{"compound": "HfGeO4", "space_group": "I-4m2", "method": "OFR2", "effective mass of electrons [m₀]": 0.50}
{"compound": "1T-TiSe2", "space_group": "P-3m1", "system": "+0.75% uniaxial strain along [1-100]", "method": "r2SCAN+D3(BJ)", "reflectance R at λ = 589 nm [%]": 38.91, "RI at 589 nm": 2.047, "extinction coefficient at 589 nm": 2.029, "RI at 193 nm": 1.038, "extinction coefficient at 193 nm": 1.629, "experiment": "unstrained TiSe2 (P-3m1): refractive index 5.92"}
{"compound": "TlGeS3", "space_group": "P-31m", "method": "r2SCAN+D3(BJ)", "formation energy from the elements [eV atom⁻¹]": -0.32}
{"compound": "HfZrTaSe6 (hafnium zirconium tantalum selenide)", "space_group": "P3m1, trigonal", "system": "+0.5% (0001) biaxial strain", "method": "r2SCAN+D3(BJ)", "a-axis length [Å]": 3.692, "length of lattice vector c [Å]": 18.55, "mass per unit volume [g/cc]": 7.012, "nearest-neighbor distance averaged over all atoms [Å]": 2.651, "minimum first-shell distance around Zr [Å]": 2.670, "longest Zr–neighbour distance in the first coordination sphere [Å]": 2.672}